Simulation summary

At the DD-r2SCAN level, the vacancy-N pair (V_C–N_C) in 4H-SiC (P63mc) (most stable configuration of each charge state) (remark: not checked against measurements) shows a lowest principal value of the elastic dipole (positive if it expands the crystal) (charge -1, Fermi level at the valence band top) of -26.8 eV, a middle principal value of the elastic dipole (positive if it expands the crystal) (charge -1, Fermi level at the valence band top) of 2.4 eV and a highest principal value of the elastic dipole (positive if it expands the crystal) (charge -1, Fermi level at the valence band top) of 17.8 eV.
According to r2SCAN, a C substitutional on O in o-HfO2 (Pca21) (most stable configuration of each charge state) (remark: the supercell may bias an open shell's anisotropy; not checked against measurements) has a lowest principal value of the elastic dipole (positive if it expands the crystal) (charge -1, Fermi level at the valence band top) of 3.3 eV, a middle principal value of the elastic dipole (positive if it expands the crystal) (charge -1, Fermi level at the valence band top) of 7.8 eV and a highest principal value of the elastic dipole (positive if it expands the crystal) (charge -1, Fermi level at the valence band top) of 10.7 eV.
At the DD-r2SCAN level, a N substitutional on O in monoclinic Ga2O3 (most stable configuration of each charge state) (remark: not checked against measurements) shows a lowest principal value of the elastic dipole (positive if it expands the crystal) (charge +1, Fermi level at the valence band top) of -6.8 eV, a middle principal value of the elastic dipole (positive if it expands the crystal) (charge +1, Fermi level at the valence band top) of 5.2 eV and a highest principal value of the elastic dipole (positive if it expands the crystal) (charge +1, Fermi level at the valence band top) of 10.6 eV.
At the r2SCAN level, Cl on O's site next to interstitial H in α-Al2O3 (R-3c) (in its lowest form at each charge) (remark: not checked against measurements) shows a lowest principal value of the elastic dipole (positive if it expands the crystal) (charge +2, Fermi level at the valence band top) of 15.0 eV, a middle principal value of the elastic dipole (positive if it expands the crystal) (charge +2, Fermi level at the valence band top) of 20.4 eV and a highest principal value of the elastic dipole (positive if it expands the crystal) (charge +2, Fermi level at the valence band top) of 44.2 eV.
According to r2SCAN, C on N's site next to Ge on Al's site in wurtzite AlN (P63mc) (in its lowest form at each charge) (remark: not checked against measurements) has a lowest principal value of the elastic dipole (positive if it expands the crystal) (charge +1, Fermi level at the valence band top) of 3.1 eV, a middle principal value of the elastic dipole (positive if it expands the crystal) (charge +1, Fermi level at the valence band top) of 4.2 eV and a highest principal value of the elastic dipole (positive if it expands the crystal) (charge +1, Fermi level at the valence band top) of 9.3 eV.
At the DD-r2SCAN level, the Zn-B pair (Zn_Si–B_Si) in Si (most stable configuration of each charge state) (remark: the spin is unsure) shows a lowest principal value of the elastic dipole (positive if it expands the crystal) (charge 0) of -7.8 eV, a middle principal value of the elastic dipole (positive if it expands the crystal) (charge 0) of -6.3 eV and a highest principal value of the elastic dipole (positive if it expands the crystal) (charge 0) of -0.8 eV.